Simulation summary

Q: What does DFT-HSE06 give for tetragonal B3CuP2S2 (space group P-4m2, no. 115)?
A: The electronic permittivity is 7.58, the lowest optical vibration at Γ is 106 cm⁻¹ and the highest vibration at Γ, with the longitudinal shift is 824 cm⁻¹.

Q: What does HSE06, on the structure from r2SCAN+U give for monoclinic FeNbO4 (space group P2/c, no. 13)?
A: The electronic permittivity is 5.56.

Q: What does r2SCANh give for Ca3HgTi4O12 (space group P42212)?
A: The electronic permittivity is 5.36, the lowest optical vibration at Γ is 63 cm⁻¹ and the highest vibration at Γ, with the longitudinal shift is 843 cm⁻¹.

Q: What does r2SCANh give for monoclinic Bi2O7Ti2 (space group Cc, no. 9)?
A: The electronic permittivity is 6.05, the lowest optical vibration at Γ is 36 cm⁻¹ and the highest vibration at Γ, with the longitudinal shift is 803 cm⁻¹.